Computed values

At the PBEsol level, a ZrPdSi(10-10) slab (space group No. 189) (5.7 Å thick film) shows a vacuum work function of 3.43 eV.
According to HSE06, a neutral Ga-on-Sn antisite (site 2 of 2) in Pd9GaSn2 (space group No. 107) (relative to the pure elements, supercell of 24 atoms) (remark: doubtful: it includes the strain energy of another functional's geometry) has an E_f of -0.04 eV.